DFT results

Within r2SCAN+D4, H2InI2Br3 (space group P1, No. 1) is found to have a formation energy referenced to the P1 phases of H2InI5 and H2InBr5 of 10.89 meV per atom.